According to HISS, KBiF6 (R-3) (remark: doubtful) has a harmonic average of the effective mass of holes over crystal directions of 5.974 mₑ.

According to r2SCAN+rVV10, C10H10Br2N2Pd (C2/m) ((100) biaxial strain, ε = -3%) (remark: doubtful) has a harmonic average of the effective mass of holes over crystal directions of 2.835 mₑ.

According to r²SCAN, C19Cr2Fe3O19Sb2 (P-1) (-2% uniaxial strain along [010]) (remark: doubtful) has a harmonic average of the effective mass of holes over crystal directions of 4.040 mₑ.

At the r²SCAN level, ordered InSe0.5S0.5 (P2/m) (remark: doubtful: it relaxed to a cell whose proportions differ from the given one's by over 8%) shows a harmonic average of the effective mass of holes over crystal directions of 0.523 mₑ, a Hill shear modulus of 18.59 GPa, a modulus of elasticity (Hill average) of 44.93 GPa, a Poisson's ratio from the Hill-averaged bulk and shear moduli of 0.208 and a speed of sound (longitudinal, polycrystalline) of 3.062 km/s.

At the r²SCAN level, ordered Al1.5Ga0.5Se3 (Cm) shows a harmonic average of the effective mass of holes over crystal directions of 0.570 mₑ.

At the HISS level, Cd2SeO (P-4m2) (remark: doubtful) shows a harmonic average of the effective mass of holes over crystal directions of 0.765 mₑ.

At the r2SCAN+rVV10 level, LaNiO6Cl (P312) (remark: not the ground state; doubtful) shows a harmonic average of the effective mass of holes over crystal directions of 4.196 mₑ.

According to rVV10, C6N6O3 (P2_1) (remark: doubtful) has a harmonic average of the effective mass of holes over crystal directions of 5.366 mₑ.